Crystal; System; Method; Result
gaseous SeO2Cl2; name: dichlorodioxoselenium; ωB97M-V//ωB97X-D3(BJ); "contribution of chlorine 3p atomic orbitals to the molecular orbital holding the excess electron in the relaxed anion 48 %; contribution of oxygen 2p atomic orbitals to the molecular orbital holding the excess electron in the relaxed anion 24 %; contribution of selenium 4s atomic orbitals to the molecular orbital holding the excess electron in the relaxed anion 15 %; contribution of selenium 4p atomic orbitals to the molecular orbital holding the excess electron in the relaxed anion 10 %; r.m.s. radius of the attached electron's orbital in the geometry-optimised anion 2.2 Å"
gaseous SO2Cl2; name: sulfuryl chloride; ωB97M-V//ωB97X-D3(BJ); "contribution of chlorine 3p atomic orbitals to the molecular orbital holding the excess electron in the relaxed anion 52 %; contribution of sulfur 3s atomic orbitals to the molecular orbital holding the excess electron in the relaxed anion 16 %; contribution of oxygen 2p atomic orbitals to the molecular orbital holding the excess electron in the relaxed anion 16 %; contribution of sulfur 3p atomic orbitals to the molecular orbital holding the excess electron in the relaxed anion 11 %; r.m.s. radius of the attached electron's orbital in the geometry-optimised anion 2.1 Å"
gaseous GeF2Cl2; name: dichlorodifluorogermane; ωB97M-V//ωB97X-D3(BJ); "contribution of chlorine 3p atomic orbitals to the molecular orbital holding the excess electron in the relaxed anion 43 %; contribution of germanium 4s atomic orbitals to the molecular orbital holding the excess electron in the relaxed anion 33 %; contribution of germanium 4p atomic orbitals to the molecular orbital holding the excess electron in the relaxed anion 12 %; contribution of fluorine 2p atomic orbitals to the molecular orbital holding the excess electron in the relaxed anion 7 %; r.m.s. radius of the attached electron's orbital in the geometry-optimised anion 2.1 Å"
gaseous SbCl4; name: antimony tetrachloride; ωB97M-V//ωB97X-D3(BJ); "contribution of chlorine 3p atomic orbitals to the molecular orbital holding the excess electron in the relaxed anion 67 %; contribution of antimony 5s atomic orbitals to the molecular orbital holding the excess electron in the relaxed anion 18 %; contribution of antimony 5p atomic orbitals to the molecular orbital holding the excess electron in the relaxed anion 13 %; r.m.s. radius of the attached electron's orbital in the geometry-optimised anion 2.5 Å"